Simulation summary

Within r²SCAN, NbSSe (Pm) is found to have a calculated band gap of 0.0 eV.
Within r2SCAN+D3(BJ)-ATM, GaB<sub>5</sub>Sb<sub>3</sub>As<sub>3</sub> (Cm) is found to have a density of states within about 0.4 eV of the Fermi level of 0.051 states/eV per atom.
orthorhombic LiInSe<sub>2</sub> was studied in PET-OMAD-S (machine-learned potential), where its energy of formation equals -0.8 eV/atom.
Within GGA-PBEsol, TiO<sub>2</sub> (P3<sub>2</sub>21) is found to have a highest zone-centre vibration of the computed cell of 975.1 cm⁻¹.
Within RPBE, a neutral gallium vacancy (VGa) (site 4 of 4) in InGa<sub>4</sub>N<sub>5</sub> (R3m) (30-atom cell) is found to have a net spin moment of the cell of 3 μB and a largest spin moment on one atom of 0.620 μB.
A gallium atom occupying a tin lattice site (GaSn) in SnSiO<sub>4</sub> (P-42<sub>1</sub>m) (1 in 4) was studied in GGA-PBE (remark: doubtful: it includes the strain energy of another functional's geometry), where its substitution energy equals -0.1 eV.
MgCd<sub>2</sub>HgSe<sub>4</sub>(010) surface (Cm) (6.4 Å film) was studied in HSE06@PBE, where its calculated band gap equals 2.3 eV.
The (010) surface of CuSn4 (Ccce) (18.1 Å film) was studied in GGA-PBEsol, where its density of states within about 0.2 eV of the Fermi level equals 0.514 states/eV per atom.
Al<sub>5</sub>P<sub>4</sub>As(11-20) surface (R3m) (5.9 Å film) was studied in GGA-PBE, where its ionization energy equals 5.5 eV.
A nitrogen atom occupying a carbon lattice site (NC) (next to 3 Si and 1 Ta) in TaSiC<sub>2</sub> (P6<sub>3</sub>mc) (25% N) was studied in GGA-PBEsol, where its density of states within about 0.4 eV of the Fermi level equals 0.501 states/eV per atom.
Within GGA-PBEsol, C substituting for N (next to 3 Al and 3 Sc) in Sc2AlN3 (P-3m1) (1 in 12) (remark: doubtful) is found to have a net spin moment of the cell of 0.206 μB and a largest spin moment on one atom of 0.048 μB.
L12 Ag<sub>3</sub>Au (Pm-3m) was studied in MACE-MPA-0 (machine-learned potential), where its bulk modulus equals 92 GPa.
Within PBE0, YScInN<sub>3</sub> (P3m1) is found to have a calculated smallest direct gap of 3.896 eV.
The (110) surface of thortveitite-type In2Ge2O7 (C2/m) (10.5 Å film) was studied in r²SCAN, where its surface energy equals 1.0 J/m2.
Within PET-OMAD-S (machine-learned potential), wurtzite InN(11-20) surface (10.7 Å film) is found to have a surface energy of 1.4 J/m2.
Within PBE+D3(BJ), zinc-blende AlP(110) surface (5.8 Å film) is found to have an electron affinity of 5.0 eV.